| crystal | symmetry | method | remark | result |
|---|---|---|---|---|
| Co₃VSi₄ | R3, no. 146 | PET-OMat-S (machine-learned potential) | - | elastic stiffness constant C44 92.98 GPa; νH 0.293; polycrystalline longitudinal elastic wave velocity vl 7.085 km/s; transverse acoustic velocity vT in polycrystalline form 3.831 km/s; Debye temperature from elastic constants 561.5 K |
| K5AuI4 | I4/mmm | PET-MAD-S 1.6+D3(BJ) (machine-learned potential) | - | elastic stiffness constant C44 3.72 GPa; νH 0.268; polycrystalline longitudinal elastic wave velocity vl 2.515 km/s; transverse acoustic velocity vT in polycrystalline form 1.416 km/s; Debye temperature from elastic constants 135.5 K |
| ZnCu₃Ag₂ | P4/mmm, no. 123 | PET-OMat-S (machine-learned potential) | - | elastic stiffness constant C44 60.89 GPa; νH 0.385; polycrystalline longitudinal elastic wave velocity vl 4.016 km/s; transverse acoustic velocity vT in polycrystalline form 1.736 km/s; Debye temperature from elastic constants 241.1 K |
| Nb2W | I4/mmm | PET-OMAD-S (machine-learned potential) | - | elastic stiffness constant C44 46.85 GPa; νH 0.371; polycrystalline longitudinal elastic wave velocity vl 4.589 km/s; transverse acoustic velocity vT in polycrystalline form 2.075 km/s; Debye temperature from elastic constants 271.5 K |
| InYSe₂ | R-3m, no. 166 | PET-OMat-S (machine-learned potential) | - | elastic stiffness constant C44 22.15 GPa; νH 0.252; polycrystalline longitudinal elastic wave velocity vl 3.561 km/s; transverse acoustic velocity vT in polycrystalline form 2.051 km/s; Debye temperature from elastic constants 220.9 K |
| Zn₂KCsP₂ | P-3m1, no. 164 | PET-OMat-S (machine-learned potential) | - | elastic stiffness constant C44 12.95 GPa; νH 0.232; polycrystalline longitudinal elastic wave velocity vl 4.198 km/s; transverse acoustic velocity vT in polycrystalline form 2.481 km/s; Debye temperature from elastic constants 272.6 K |
| AlTa₂ZrC₂ | P6₃/mmc, no. 194 | PET-OMAD-S (machine-learned potential) | - | elastic stiffness constant C44 147.9 GPa; νH 0.229; polycrystalline longitudinal elastic wave velocity vl 5.845 km/s; transverse acoustic velocity vT in polycrystalline form 3.467 km/s; Debye temperature from elastic constants 477.2 K |
| MgB₂S₄ | I4/m, no. 87 | PET-OMat-S+D3(BJ) (machine-learned potential) | - | elastic stiffness constant C44 15.95 GPa; νH 0.263; polycrystalline longitudinal elastic wave velocity vl 5.727 km/s; transverse acoustic velocity vT in polycrystalline form 3.249 km/s; Debye temperature from elastic constants 422.7 K |
| AlZnSc₂ | P4/mmm, no. 123 | PET-OMAD-S (machine-learned potential) | - | elastic stiffness constant C44 78.41 GPa; νH 0.249; polycrystalline longitudinal elastic wave velocity vl 5.732 km/s; transverse acoustic velocity vT in polycrystalline form 3.312 km/s; Debye temperature from elastic constants 414.6 K |
| La₂Ag₂SiAl | P3m1, no. 156 | PET-OMat-S (machine-learned potential) | - | elastic stiffness constant C44 25.02 GPa; νH 0.339; polycrystalline longitudinal elastic wave velocity vl 3.873 km/s; transverse acoustic velocity vT in polycrystalline form 1.913 km/s; Debye temperature from elastic constants 219.4 K |
| SnIn₂CdN₄ | I-42m, no. 121 | PET-OMat-S (machine-learned potential) | - | elastic stiffness constant C44 75.65 GPa; νH 0.305; polycrystalline longitudinal elastic wave velocity vl 5.310 km/s; transverse acoustic velocity vT in polycrystalline form 2.813 km/s; Debye temperature from elastic constants 370.6 K |
| PbBaI | R-3m, no. 166 | rVV10 | - | elastic stiffness constant C44 12.01 GPa; νH 0.319 |
| Ga₂AgLu₃ | P4/mmm, no. 123 | PET-OMat-S (machine-learned potential) | doubtful: it relaxed to a cell whose proportions differ from the given one's by over 8% | elastic stiffness constant C44 49.08 GPa; νH 0.324; polycrystalline longitudinal elastic wave velocity vl 3.255 km/s; transverse acoustic velocity vT in polycrystalline form 1.662 km/s; Debye temperature from elastic constants 198.6 K |
| ZnRhIrSi | F-43m, no. 216 | GGA-PBEsol | - | elastic stiffness constant C44 79.11 GPa; free-carrier plasma energy averaged over all directions 5.176 eV; orientationally averaged ρλ figure of merit 13.61 10⁻¹⁶ Ω m²; νH 0.391; polycrystalline longitudinal elastic wave velocity vl 5.136 km/s; transverse acoustic velocity vT in polycrystalline form 2.176 km/s |
| Y₃SeS₂ | P-3m1, no. 164 | PET-OMAD-S (machine-learned potential) | - | elastic stiffness constant C44 74.80 GPa; νH 0.312; polycrystalline longitudinal elastic wave velocity vl 5.154 km/s; transverse acoustic velocity vT in polycrystalline form 2.692 km/s; Debye temperature from elastic constants 324.1 K |
| Mg2ZnSe2Te | I-4m2 | PET-OMat-S (machine-learned potential) | - | elastic stiffness constant C44 19.76 GPa; νH 0.333; polycrystalline longitudinal elastic wave velocity vl 4.080 km/s; transverse acoustic velocity vT in polycrystalline form 2.044 km/s; Debye temperature from elastic constants 224.5 K |